Relaxed structures from a DFT study of these cases:
- an N dangling bond (backed by two Si) with O in place of the N near the interface of Si3N4 on the polar faces of GaN
- an N dangling bond (backed by two Si) near the interface of Si3N4 on the polar faces of GaN

They can include metastable forms and reference structures, such as a clean host or a free molecule. Learned potentials proposed many of the starting structures, and made any amorphous part.

A periodic cell (Ga75H20N145OSi50, charge -1, net moment 1 μB), relaxed in HSE06:
291
Lattice="11.4786 0 0 -0.4415 11.4701 0 -0.2932 -0.2245 23.9293" pbc="T T T"
H 7.187 10.287 0.028
N 10.153 1.216 0.455
N 9.14 4.355 0.722
N 6.971 1.936 0.844
N 3.827 2.702 0.85
N 0.741 3.552 0.849
N 6.101 4.96 0.767
N -0.069 6.528 0.75
N 2.123 8.809 0.844
N 10.511 9.588 0.817
N 4.3 11.058 0.783
N 1.671 0.403 0.876
N 3.019 5.756 0.922
N 5.235 8.053 0.903
N 8.27 7.33 0.961
N 7.399 10.378 1.014
Ga 8.718 2.459 1.262
Ga 9.215 10.948 1.307
Ga 3.369 0.877 1.439
Ga 0.393 1.663 1.352
Ga 5.671 3.152 1.417
Ga 4.724 6.238 1.422
Ga 1.733 6.992 1.417
Ga 10.084 7.815 1.436
Ga 0.812 10.15 1.392
Ga 6.51 0.24 1.464
Ga 2.557 4.053 1.482
Ga 10.897 4.788 1.5
Ga 7.813 5.53 1.476
Ga 3.879 9.311 1.481
Ga 6.968 8.596 1.564
N 0.338 1.719 3.344
N 8.776 2.478 3.29
N 9.2 10.916 3.302
N 6.514 0.17 3.418
N 3.461 0.925 3.403
N 5.635 3.241 3.383
N 2.548 3.975 3.428
N 10.937 4.784 3.409
N 7.852 5.525 3.401
N 4.795 6.295 3.397
N 1.665 7.064 3.395
N 10.072 7.827 3.377
N 3.882 9.34 3.41
N 0.792 10.097 3.374
N 6.977 8.592 3.473
Ga 1.667 0.429 3.976
Ga 10.075 1.213 3.995
Ga 6.992 1.972 3.961
Ga 3.884 2.709 4.032
Ga 0.787 3.474 4.026
Ga 9.177 4.235 4.015
Ga 6.079 5.008 4.032
Ga 3.005 5.78 3.991
Ga -0.08 6.569 4.043
Ga 8.316 7.312 4.041
Ga 2.099 8.841 4.033
Ga 10.509 9.633 3.994
Ga 7.44 10.406 4.011
Ga 5.203 8.065 4.059
Ga 4.322 11.132 4.055
N 6.991 1.97 5.937
N 1.674 0.44 5.959
N 10.079 1.206 5.963
N 3.888 2.724 5.984
N 0.796 3.489 5.977
N 9.192 4.256 5.961
N 6.097 5.016 5.973
N 3.007 5.785 5.958
N -0.085 6.563 5.987
N 8.321 7.326 5.979
N 5.209 8.079 5.996
N 2.114 8.858 5.981
N 10.512 9.634 5.952
N 7.44 10.397 5.965
N 4.327 11.141 6.001
Ga 6.544 0.192 6.598
Ga 3.431 0.947 6.621
Ga 0.367 1.71 6.629
Ga 8.746 2.471 6.594
Ga 5.658 3.225 6.596
Ga 2.566 4.005 6.608
Ga 10.963 4.768 6.603
Ga 7.863 5.536 6.579
Ga 4.768 6.284 6.605
Ga 1.698 7.067 6.598
Ga 10.085 7.863 6.609
Ga 6.985 8.611 6.583
Ga 3.879 9.355 6.614
Ga 0.795 10.137 6.623
Ga 9.2 10.897 6.617
N 8.749 2.486 8.544
N 5.657 3.227 8.547
N 7.867 5.555 8.512
N 4.779 6.278 8.55
N 1.709 7.076 8.538
N 6.987 8.619 8.525
N 6.538 0.185 8.56
N 3.437 0.955 8.576
N 0.379 1.717 8.599
N 2.57 4.008 8.564
N 10.983 4.779 8.552
N 10.099 7.895 8.555
N 3.885 9.346 8.551
N 0.806 10.138 8.591
N 9.204 10.901 8.575
Ga 9.196 4.291 9.131
Ga -0.063 6.591 9.139
Ga 8.325 7.345 9.123
Ga 5.226 8.071 9.141
Ga 10.078 1.219 9.197
Ga 6.983 1.97 9.189
Ga 3.889 2.739 9.22
Ga 0.827 3.504 9.244
Ga 6.117 5.006 9.164
Ga 3.005 5.789 9.203
Ga 2.126 8.849 9.216
Ga 7.434 10.39 9.191
Ga 4.311 11.132 9.176
Ga 1.698 0.432 9.28
Ga 10.536 9.671 9.286
N 9.197 4.339 11.05
N 8.342 7.371 11.033
N 10.059 1.244 11.132
N 6.137 4.977 11.111
N 3.004 5.798 11.145
N -0.062 6.631 11.055
N 5.246 8.039 11.072
N 4.278 11.087 11.108
N 6.99 1.961 11.152
N 3.892 2.751 11.171
N 0.829 3.527 11.236
N 2.146 8.827 11.165
N 7.428 10.393 11.157
N 1.71 0.424 11.251
N 10.548 9.74 11.31
Ga 6.474 0.156 11.711
Ga 8.771 2.565 11.695
Ga 10.96 4.865 11.651
Ga 7.869 5.618 11.716
Ga 4.795 6.246 11.709
Ga 10.088 7.893 11.728
Ga 6.999 8.582 11.698
Ga 3.932 9.276 11.74
Ga 0.35 1.711 11.844
Ga 5.661 3.211 11.777
Ga 1.673 7.051 11.809
Ga 3.482 0.954 11.862
Ga 2.606 4.049 11.929
Ga 9.127 11.003 11.869
Ga 0.929 10.1 11.994
H 3.712 1.099 13.435
H 0.206 1.533 13.386
N 6.126 0.028 13.544
N 8.947 2.967 13.54
N 10.803 5.204 13.577
N 8.088 5.773 13.625
N 5.021 6.097 13.601
N 9.997 7.815 13.621
N 6.993 8.274 13.581
N 1.402 7.145 13.725
N 4.071 8.687 13.714
N 2.959 4.282 13.8
N 9.053 0.017 13.913
N 5.584 3.131 13.867
N 1.565 9.832 13.913
H -0.011 4.543 14.011
H 6.554 3.39 14.078
Si 9.165 4.581 14.078
Si 8.405 7.411 14.147
H 4.28 9.616 14.107
Si 5.506 7.608 14.185
Si -0.213 6.84 14.255
Si 4.56 4.647 14.365
H 0.466 2.684 14.477
Si 2.391 8.357 14.455
H 9.347 10.998 14.48
Si 5.637 1.351 14.589
Si 6.994 11.195 14.599
Si 8.861 1.735 14.703
N 0.563 3.438 15.158
Si 0.88 10.638 15.191
N 7.287 1.384 15.275
Si 2.189 3.928 15.279
N 1.524 0.843 15.461
N 10.669 10.674 15.644
N 9.22 4.345 15.745
N 4.684 0.505 15.883
N 10.12 1.87 15.885
N 3.363 2.755 15.856
N 5.721 7.646 15.886
N 8.476 7.831 15.851
N 6.655 10.189 15.902
N -0.377 6.782 15.996
N 4.72 4.826 16.091
N 2.837 8.075 16.124
Si 10.629 3.487 16.186
Si -0.093 0.824 16.26
Si 3.015 1.19 16.274
H 9.042 5.131 16.352
N 1.983 5.276 16.402
Si 7.059 8.594 16.43
N 1.3 10.072 16.791
Si 9.823 7.581 16.886
Si 4.403 7.937 16.877
Si 5.338 10.908 16.877
Si 4.542 3.334 16.986
H 6.452 2.081 17.09
Si 0.527 5.776 17.146
Si 3.472 5.39 17.221
Si -0.337 10.216 17.281
N 4.318 9.619 17.391
Si 2.59 9.291 17.455
N -0.379 4.239 17.621
N 5.703 2.368 17.721
N 2.593 1.355 17.925
H 6.878 6.05 17.877
N 10.299 8.921 17.89
N -0.134 0.342 17.953
N 9.459 6.454 18.117
N 4.098 6.707 18.091
N 7.096 8.782 18.14
N 6.851 0.145 18.155
N 3.521 3.997 18.216
H 2.15 0.583 18.403
N 0.664 6.8 18.551
H 8.76 2.179 18.81
Si 7.999 6 18.833
Si 7.37 10.387 18.861
Si 2.711 2.716 18.971
N 9.723 2.227 19.126
Si 10.126 3.91 19.081
N 2.292 8.971 19.098
Si 5.869 1.28 19.16
Si 10.414 0.671 19.405
N 8.409 4.437 19.39
Si 10.658 6.553 19.379
N 8.972 10.688 19.452
Si 10.102 9.291 19.598
Si 1.822 7.43 19.717
Si 6.545 8.135 19.714
Si 4.322 6.272 19.829
N 5.023 -0.086 19.948
N 1.377 3.069 20.032
N 3.892 2.197 20.087
N 11.003 5.027 20.083
N 5.453 4.882 20.188
N 2.587 5.908 20.224
N 7.576 6.901 20.255
N 4.948 7.913 20.271
N 6.681 9.759 20.315
N -0.045 10.043 20.266
N 6.435 2.467 20.364
Si 7.128 4.034 20.446
N 10.045 7.768 20.398
N 2.134 0.247 20.587
Si 1.184 4.737 20.647
Si 1.679 9.8 20.595
Si 3.766 0.602 20.835
Si 4.916 3.318 20.755
Si 4.84 9.761 20.805
H -0.352 10.813 20.856
Si 1.178 1.577 21.083
O 1.398 8.137 21.132
N 11.009 0.966 21.153
Si 8.76 7.39 21.49
N 3.248 9.963 21.639
Si 7.318 10.106 21.912
N 8.404 0.297 22.134
N 7.337 4.258 22.197
N 8.262 8.765 22.326
H 7.586 0.84 22.421
N 4.498 3.627 22.402
N 0.744 4.937 22.37
N 9.451 5.991 22.446
N 5.607 10.168 22.42
N 4.105 0.941 22.503
Si 9.835 1.266 22.492
N 10.122 3.048 22.547
N 1.681 2.341 22.567
H 5.485 6.106 22.575
Si 8.927 4.355 22.875
Si 5.767 4.702 22.937
Si -0.331 6.252 22.88
Si 0.383 3.405 23.045
Si 4.105 10.827 22.954
Si 3.427 2.394 23.05
H 10.144 9.307 23.727
H 4.985 7.877 23.815
H 1.866 8.568 23.752
H 7.964 7.241 23.878

A periodic cell (Ga75H20N145OSi50, charge -2), relaxed in HSE06:
291
Lattice="11.4786 0 0 -0.4415 11.4701 0 -0.2932 -0.2245 23.9293" pbc="T T T"
H 7.184 10.269 0.03
N 10.146 1.206 0.456
N 9.133 4.339 0.729
N 6.096 4.953 0.776
N -0.097 6.481 0.838
N 10.503 9.572 0.842
N 4.296 11.048 0.78
N 1.665 0.385 0.895
N 6.962 1.927 0.859
N 3.823 2.694 0.855
N 0.733 3.534 0.855
N 5.231 8.044 0.908
N 2.115 8.794 0.867
N 3.01 5.749 0.957
N 8.266 7.317 0.979
N 7.393 10.368 1.016
Ga 8.715 2.454 1.25
Ga 0.388 1.655 1.344
Ga 9.213 10.933 1.299
Ga 3.365 0.867 1.435
Ga 5.664 3.147 1.419
Ga 4.718 6.229 1.427
Ga 1.694 6.973 1.418
Ga 10.095 7.784 1.449
Ga 0.803 10.129 1.399
Ga 6.506 0.228 1.462
Ga 2.54 4.042 1.483
Ga 10.888 4.772 1.517
Ga 7.816 5.516 1.482
Ga 3.868 9.298 1.475
Ga 6.967 8.584 1.563
N 0.334 1.705 3.349
N 8.768 2.465 3.294
N 9.194 10.906 3.306
N 6.508 0.158 3.422
N 3.458 0.915 3.406
N 5.63 3.232 3.39
N 2.541 3.96 3.438
N 10.93 4.755 3.443
N 7.847 5.512 3.413
N 4.793 6.286 3.408
N 1.661 7.052 3.417
N 10.063 7.818 3.403
N 3.877 9.331 3.412
N 0.787 10.085 3.389
N 6.971 8.582 3.478
Ga 1.661 0.417 3.971
Ga 10.07 1.203 3.991
Ga 6.988 1.961 3.955
Ga 3.878 2.698 4.031
Ga 0.78 3.458 4.033
Ga 9.171 4.219 4.022
Ga 6.075 4.999 4.034
Ga 2.999 5.769 3.986
Ga -0.088 6.55 4.041
Ga 8.31 7.301 4.044
Ga 2.094 8.827 4.033
Ga 10.502 9.621 3.996
Ga 7.436 10.396 4.008
Ga 5.198 8.057 4.058
Ga 4.317 11.121 4.052
N 6.987 1.961 5.939
N 1.671 0.432 5.962
N 10.074 1.198 5.967
N 3.885 2.714 5.989
N 0.795 3.477 5.989
N 9.184 4.246 5.974
N 6.092 5.007 5.979
N 3.005 5.775 5.963
N -0.09 6.553 5.996
N 8.313 7.318 5.987
N 5.205 8.072 6
N 2.112 8.851 5.987
N 10.508 9.627 5.96
N 7.436 10.389 5.968
N 4.323 11.133 6.003
Ga 6.54 0.184 6.595
Ga 3.427 0.939 6.619
Ga 0.363 1.7 6.629
Ga 8.741 2.461 6.594
Ga 5.654 3.217 6.595
Ga 2.563 3.996 6.608
Ga 10.959 4.758 6.601
Ga 7.858 5.528 6.581
Ga 4.762 6.276 6.602
Ga 1.693 7.057 6.593
Ga 10.082 7.854 6.605
Ga 6.98 8.604 6.582
Ga 3.875 9.348 6.613
Ga 0.791 10.13 6.62
Ga 9.196 10.89 6.616
N 8.745 2.479 8.547
N 5.654 3.221 8.548
N 7.863 5.55 8.515
N 1.707 7.07 8.538
N 6.984 8.616 8.526
N 6.535 0.18 8.561
N 3.434 0.95 8.577
N 0.376 1.711 8.602
N 2.568 4.002 8.567
N 10.98 4.772 8.554
N 4.777 6.273 8.551
N 10.095 7.89 8.556
N 3.883 9.342 8.552
N 0.803 10.133 8.592
N 9.2 10.896 8.576
Ga 9.193 4.286 9.128
Ga -0.066 6.586 9.134
Ga 8.322 7.341 9.119
Ga 5.223 8.067 9.138
Ga 10.075 1.214 9.197
Ga 6.98 1.965 9.188
Ga 3.886 2.733 9.22
Ga 0.824 3.499 9.242
Ga 6.113 5.001 9.163
Ga 3.003 5.785 9.2
Ga 2.123 8.843 9.211
Ga 7.431 10.386 9.189
Ga 4.308 11.127 9.174
Ga 1.694 0.427 9.278
Ga 10.533 9.666 9.282
N 9.195 4.338 11.047
N 8.341 7.369 11.03
N 10.056 1.242 11.131
N 6.135 4.975 11.111
N 3.002 5.796 11.143
N -0.064 6.63 11.051
N 5.245 8.037 11.069
N 4.276 11.086 11.107
N 1.707 0.422 11.248
N 6.987 1.96 11.152
N 3.89 2.748 11.171
N 0.828 3.525 11.236
N 2.146 8.825 11.159
N 7.426 10.392 11.156
N 10.546 9.738 11.308
Ga 10.958 4.863 11.649
Ga 6.472 0.156 11.71
Ga 8.768 2.566 11.692
Ga 7.868 5.617 11.713
Ga 4.794 6.246 11.708
Ga 10.087 7.891 11.725
Ga 6.998 8.581 11.694
Ga 3.93 9.275 11.735
Ga 0.348 1.709 11.842
Ga 5.658 3.21 11.778
Ga 1.671 7.05 11.805
Ga 3.478 0.951 11.862
Ga 2.605 4.048 11.93
Ga 9.126 11.003 11.87
Ga 0.928 10.098 11.988
H 3.699 1.094 13.432
H 0.203 1.535 13.384
N 6.128 0.036 13.543
N 8.945 2.974 13.533
N 10.803 5.206 13.572
N 8.088 5.775 13.621
N 5.022 6.102 13.598
N 9.997 7.816 13.616
N 6.994 8.276 13.574
N 1.402 7.15 13.718
N 4.074 8.691 13.705
N 2.959 4.291 13.798
N 9.056 0.023 13.906
N 5.585 3.137 13.865
N 1.569 9.838 13.899
H -0.013 4.545 14.01
H 6.555 3.398 14.073
Si 9.166 4.586 14.076
Si 8.405 7.413 14.144
H 4.281 9.62 14.101
Si 5.509 7.613 14.182
Si -0.212 6.843 14.253
Si 4.56 4.654 14.366
Si 2.393 8.362 14.447
H 0.472 2.694 14.477
H 9.354 11.007 14.476
Si 5.645 1.359 14.591
Si 6.999 11.201 14.595
Si 8.866 1.743 14.698
N 0.566 3.45 15.154
Si 0.884 10.652 15.173
N 7.295 1.391 15.27
Si 2.192 3.94 15.281
N 1.533 0.856 15.446
N 10.674 10.689 15.623
N 9.22 4.35 15.742
N 8.476 7.83 15.845
N 4.69 0.518 15.878
N 10.127 1.88 15.868
N 3.367 2.766 15.851
N 5.727 7.654 15.88
N 6.666 10.195 15.896
N -0.376 6.782 15.989
N 4.721 4.837 16.089
N 2.844 8.08 16.109
Si -0.086 0.836 16.246
Si 10.631 3.495 16.186
Si 3.019 1.202 16.27
H 9.037 5.133 16.353
N 1.987 5.287 16.401
Si 7.064 8.6 16.43
N 1.303 10.08 16.765
Si 9.825 7.58 16.882
Si 4.409 7.943 16.872
Si 5.348 10.92 16.873
Si 4.544 3.346 16.985
H 6.468 2.105 17.095
Si 3.473 5.4 17.226
Si 0.529 5.784 17.15
Si -0.333 10.228 17.266
Si 2.598 9.306 17.427
N 4.325 9.63 17.363
N -0.372 4.244 17.617
N 5.709 2.385 17.714
N -0.126 0.357 17.931
N 2.593 1.368 17.919
H 6.891 6.053 17.884
N 10.296 8.933 17.86
N 6.849 0.158 18.148
N 9.467 6.454 18.112
N 4.107 6.717 18.087
N 7.099 8.792 18.137
N 3.523 4.003 18.213
H 2.152 0.594 18.397
N 0.668 6.82 18.541
Si 8.01 6.006 18.845
Si 7.37 10.401 18.855
H 8.74 2.194 18.995
Si 2.718 2.722 18.98
N 9.744 2.235 19.118
Si 10.136 3.92 19.085
N 2.309 8.992 19.059
Si 5.857 1.3 19.159
Si 10.435 0.672 19.4
N 8.417 4.441 19.398
Si 10.666 6.566 19.384
N 8.974 10.702 19.428
Si 10.095 9.298 19.571
Si 1.836 7.454 19.698
Si 6.563 8.14 19.721
Si 4.324 6.287 19.837
N 5.036 -0.08 19.939
N 1.395 3.077 20.046
N 3.922 2.188 20.068
N 11.014 5.039 20.076
N 5.452 4.89 20.191
N 2.594 5.934 20.218
N -0.039 10.075 20.186
N 7.586 6.905 20.262
N 4.959 7.926 20.267
N 6.692 9.77 20.311
N 6.448 2.478 20.362
N 10.03 7.791 20.371
Si 7.133 4.051 20.461
N 2.139 0.26 20.579
Si 1.686 9.824 20.554
Si 1.181 4.75 20.691
Si 3.776 0.588 20.841
Si 4.923 3.322 20.759
Si 4.857 9.773 20.798
H -0.352 10.792 20.84
Si 1.181 1.585 21.092
O 1.431 8.196 21.091
N 11.017 0.963 21.157
Si 8.789 7.385 21.518
N 3.262 10 21.611
Si 7.33 10.113 21.912
N 8.407 0.31 22.12
N 7.333 4.258 22.208
N 8.265 8.776 22.326
H 7.582 0.862 22.364
N 4.495 3.627 22.404
N 0.75 4.935 22.379
N 5.616 10.175 22.417
N 4.113 0.948 22.506
Si 9.836 1.279 22.489
N 10.114 3.05 22.55
N 9.446 6 22.465
N 1.68 2.329 22.582
H 5.477 6.104 22.59
Si 8.942 4.388 22.876
Si 5.769 4.699 22.944
Si -0.263 6.467 22.884
Si 4.113 10.831 22.95
Si 0.381 3.429 23.043
Si 3.419 2.394 23.053
H 4.983 7.861 23.82
H 1.801 8.52 23.773
H 10.177 9.252 23.752
H 7.982 7.203 23.893

A periodic cell (Ga75H20N145OSi50, charge +2), relaxed in HSE06:
291
Lattice="11.4786 0 0 -0.4415 11.4701 0 -0.2932 -0.2245 23.9293" pbc="T T T"
H 7.208 10.292 0.025
N 10.17 1.22 0.461
N -0.043 6.614 0.595
N 9.157 4.354 0.727
N 1.685 0.423 0.839
N 6.989 1.94 0.81
N 3.851 2.702 0.839
N 0.761 3.571 0.846
N 6.119 4.959 0.772
N 2.143 8.839 0.838
N 10.528 9.62 0.81
N 4.303 11.064 0.761
N 3.039 5.765 0.865
N 5.25 8.062 0.901
N 8.283 7.336 0.958
N 7.412 10.382 1.008
Ga 8.724 2.459 1.303
Ga 9.226 10.956 1.336
Ga 0.412 1.671 1.376
Ga 5.695 3.147 1.439
Ga 4.732 6.25 1.432
Ga 1.763 7.012 1.38
Ga 10.096 7.85 1.419
Ga 0.828 10.178 1.408
Ga 6.527 0.251 1.47
Ga 3.372 0.884 1.457
Ga 2.588 4.074 1.484
Ga 10.925 4.833 1.469
Ga 7.827 5.54 1.494
Ga 3.899 9.32 1.499
Ga 6.976 8.603 1.583
N 0.35 1.734 3.343
N 8.787 2.488 3.294
N 9.209 10.929 3.307
N 6.524 0.183 3.411
N 3.47 0.937 3.401
N 5.65 3.248 3.384
N 2.564 3.991 3.415
N 10.953 4.817 3.368
N 7.863 5.536 3.402
N 4.803 6.305 3.391
N 1.675 7.077 3.354
N 10.088 7.84 3.352
N 3.897 9.353 3.412
N 0.804 10.117 3.372
N 6.989 8.603 3.478
Ga 1.678 0.443 3.998
Ga 10.088 1.224 4.009
Ga 7.002 1.98 3.984
Ga 3.895 2.721 4.039
Ga 0.799 3.497 4.018
Ga 9.195 4.253 4.012
Ga 6.088 5.019 4.04
Ga 3.012 5.797 3.997
Ga -0.064 6.591 4.039
Ga 8.332 7.324 4.046
Ga 2.11 8.852 4.03
Ga 10.522 9.645 4
Ga 7.447 10.416 4.025
Ga 5.215 8.074 4.07
Ga 4.334 11.144 4.066
N 7 1.979 5.945
N 1.683 0.453 5.964
N 10.088 1.218 5.965
N 3.896 2.737 5.984
N 0.802 3.505 5.965
N 9.205 4.269 5.953
N 6.105 5.027 5.975
N 3.013 5.8 5.955
N -0.075 6.577 5.977
N 8.332 7.337 5.977
N 5.217 8.089 5.998
N 2.122 8.869 5.974
N 10.521 9.644 5.951
N 7.447 10.408 5.97
N 4.336 11.152 6.004
Ga 6.552 0.201 6.608
Ga 3.44 0.96 6.625
Ga 0.375 1.725 6.629
Ga 8.756 2.485 6.597
Ga 5.666 3.238 6.602
Ga 2.571 4.018 6.606
Ga 10.972 4.783 6.603
Ga 7.874 5.547 6.581
Ga 4.775 6.296 6.609
Ga 1.704 7.081 6.601
Ga 10.093 7.873 6.611
Ga 6.993 8.62 6.588
Ga 3.886 9.364 6.618
Ga 0.804 10.148 6.625
Ga 9.207 10.907 6.62
N 8.754 2.497 8.547
N 7.873 5.565 8.516
N 1.711 7.088 8.541
N 6.99 8.626 8.53
N 6.544 0.193 8.569
N 3.443 0.966 8.578
N 0.385 1.727 8.599
N 5.664 3.237 8.552
N 2.574 4.019 8.563
N 10.985 4.79 8.553
N 4.784 6.289 8.555
N 10.1 7.903 8.559
N 3.889 9.354 8.558
N 0.813 10.151 8.595
N 9.207 10.91 8.577
Ga 9.198 4.3 9.132
Ga -0.061 6.602 9.138
Ga 8.326 7.355 9.128
Ga 5.232 8.081 9.146
Ga 10.083 1.229 9.191
Ga 6.989 1.978 9.189
Ga 3.895 2.749 9.209
Ga 0.829 3.514 9.235
Ga 6.121 5.018 9.162
Ga 3.009 5.801 9.196
Ga 2.129 8.86 9.215
Ga 7.438 10.394 9.189
Ga 4.314 11.141 9.17
Ga 1.705 0.446 9.278
Ga 10.541 9.68 9.274
N 8.335 7.382 11.048
N 10.063 1.249 11.132
N 9.192 4.343 11.061
N 6.136 4.99 11.117
N 3.004 5.809 11.145
N -0.067 6.642 11.061
N 5.248 8.049 11.09
N 4.277 11.096 11.11
N 6.992 1.964 11.163
N 3.899 2.759 11.168
N 0.826 3.533 11.235
N 2.144 8.839 11.177
N 7.429 10.392 11.163
N 1.724 0.441 11.267
N 10.552 9.748 11.308
Ga 10.958 4.87 11.635
Ga 6.477 0.157 11.7
Ga 8.773 2.564 11.694
Ga 7.867 5.626 11.712
Ga 4.793 6.255 11.706
Ga 10.082 7.907 11.719
Ga 6.996 8.59 11.718
Ga 3.931 9.287 11.728
Ga 3.5 0.97 11.845
Ga 0.349 1.72 11.839
Ga 5.668 3.224 11.765
Ga 1.672 7.058 11.797
Ga 9.13 11.006 11.841
Ga 2.606 4.054 11.892
Ga 0.92 10.117 11.973
H 0.196 1.52 13.383
N 6.099 -0.019 13.534
H 3.843 1.15 13.453
N 8.952 2.949 13.554
N 10.791 5.209 13.574
N 8.079 5.775 13.638
N 5.004 6.1 13.615
N 9.982 7.835 13.625
N 6.981 8.278 13.631
N 1.392 7.154 13.729
N 4.057 8.686 13.745
N 2.961 4.252 13.773
N 9.027 0.006 13.925
N 5.579 3.139 13.877
N 1.543 9.85 13.937
H -0.017 4.549 13.988
H 6.551 3.381 14.097
Si 9.153 4.572 14.063
H 4.276 9.628 14.103
Si -0.231 6.847 14.221
Si 8.403 7.406 14.155
Si 5.487 7.602 14.2
Si 4.555 4.639 14.349
H 0.407 2.653 14.425
Si 2.366 8.381 14.434
Si 5.573 1.324 14.534
H 9.312 10.973 14.474
Si 6.962 11.177 14.587
Si 8.822 1.708 14.703
N 0.533 3.386 15.13
Si 2.17 3.865 15.21
Si 0.858 10.638 15.215
N 7.238 1.362 15.263
N 1.485 0.842 15.495
N 9.198 4.327 15.737
N 10.648 10.636 15.718
N 3.375 2.747 15.846
N 4.662 0.476 15.899
N 10.068 1.825 15.932
N 5.694 7.623 15.943
N 8.489 7.829 15.894
N 6.627 10.172 15.907
N -0.408 6.769 15.976
Si 10.594 3.441 16.148
N 4.706 4.854 16.108
N 2.789 8.131 16.143
Si -0.122 0.807 16.3
Si 3.006 1.185 16.268
H 9.04 5.13 16.322
N 1.954 5.229 16.31
Si 7.055 8.59 16.43
Si 4.346 7.989 16.845
Si 9.851 7.59 16.908
N 1.299 10.126 16.851
Si 5.346 10.915 16.876
H 6.431 2.071 17.031
Si 4.546 3.339 16.977
Si 0.486 5.684 17.019
Si 3.408 5.357 17.157
Si -0.336 10.208 17.328
Si 2.587 9.355 17.48
N 4.314 9.628 17.467
N 11.076 4.192 17.589
N 5.711 2.357 17.703
N 2.566 1.38 17.916
H 6.956 6.059 17.876
N -0.134 0.312 18.031
N 10.415 8.872 18.032
N 3.773 6.765 18.149
N 7.145 8.788 18.142
N 6.919 0.135 18.166
N 3.509 4.021 18.205
N 9.539 6.501 18.201
H 1.996 0.656 18.324
N 0.766 6.674 18.421
H 8.867 2.127 18.626
Si 8.068 5.981 18.841
Si 2.709 2.734 18.946
Si 7.436 10.373 18.875
Si 5.936 1.275 19.125
Si 10.159 3.864 19.075
Si 2.226 7.183 19.108
N 9.719 2.194 19.178
N 2.225 8.91 19.166
Si 10.811 6.463 19.335
N 8.459 4.424 19.395
Si 10.429 0.667 19.481
N 9.06 10.618 19.557
Si 6.603 8.149 19.693
Si 10.253 9.302 19.722
N 5.033 -0.088 19.93
N 3.925 2.26 20.043
N 1.401 3.073 20.034
Si 4.4 6.223 19.963
N -0.415 4.974 20.066
N 5.513 4.881 20.167
N 7.697 6.956 20.219
N 5.013 7.864 20.241
N 6.466 2.445 20.347
N 2.613 5.971 20.308
N 6.7 9.762 20.314
N 2.197 0.311 20.502
Si 7.205 3.971 20.46
Si 1.821 10.025 20.525
N 10.309 7.615 20.624
N 0.101 9.867 20.606
Si 1.218 4.725 20.681
Si 3.83 0.721 20.775
Si 4.967 3.326 20.75
Si 4.864 9.766 20.791
Si 1.194 1.6 21.082
N 11.061 0.916 21.175
H -0.234 10.673 21.15
Si 8.713 7.314 21.562
N 3.218 9.841 21.618
O -0.137 7.495 21.663
Si 7.329 10.101 21.92
N 8.424 0.273 22.154
N 7.345 4.207 22.195
N 8.298 8.75 22.292
N 4.523 3.617 22.382
N 0.744 4.94 22.367
N 9.404 5.922 22.428
N 5.588 10.145 22.391
H 7.625 0.803 22.519
N 4.102 0.923 22.455
Si 9.858 1.239 22.55
N 10.146 3.025 22.533
N 1.707 2.35 22.552
H 5.529 6.074 22.553
Si -0.402 6.187 22.773
Si 8.918 4.288 22.904
Si 5.789 4.675 22.967
Si 4.094 10.814 22.952
Si 3.451 2.388 23.057
Si 0.402 3.396 23.062
H 10.179 9.359 23.721
H 4.998 7.886 23.814
H 1.911 8.645 23.75
H 7.943 7.238 23.88
